Simulation summary

Sc2Ti2O7 (No. 12) was studied in r2SCAN+rVV10, where its net moment equals 0.00 μB per atom.